crystal & space group & case & experiment & theory & remark & result \\
\hline
Si7Ge3Sn4 & R3m & - & - & r²SCAN & - & unit-cell parameter a 4.088 Å; length of lattice vector c 71.10 Å; mass density 4.304 g/cm^3; average nearest-neighbor distance 2.470 Å; minimum distance from Si to its nearest neighbors 2.361 Å; d_max from Si to its first coordination shell 2.591 Å \\
PtZrSe3Te & - & 2D form, -2% equibiaxial in-plane strain & - & PBEsol & - & average nearest-neighbor distance 2.563 Å; geometric thickness (center to center of the outermost atoms) 3.575 Å; minimum distance from Pt to its nearest neighbors 2.511 Å; d_max from Pt to its first coordination shell 2.673 Å \\
ordered Ta0.5Nb0.5C & P-6m2 & P-6m2 atomic arrangement with 33% mixed pairs & - & r²SCAN & doubtful & near-Fermi-level density of states (DOS, window half-width ≈ 0.4 eV) 0.430 states/eV per atom \\
Zr2Fe2AsI & R3m & at 5 GPa & - & MACE-MPA-0 (machine-learned potential) & - & volume per atom 17 Å³/atom \\
ordered MoTaSe1.5Te2.5 & - & 2D form & - & PBE+D3(BJ) & - & near-Fermi-level density of states (DOS, window half-width ≈ 0.2 eV) 0.421 states/eV per atom \\
InGaO3 & R32 & - & InGaO3 (β-Ga2O3 type, C2/m): band gap = 3.3 eV (approximate) & GLLB-SC & - & calculated band gap E_g 3.5 eV \\
L12 Ru3Nb & Pm-3m & - & - & MACE-MPA-0 (machine-learned potential) & - & ΔE_f -0.1 eV/atom \\
rocksalt SnSb & - & - & - & AM05 & - & ΔE_f 0.0 eV/atom \\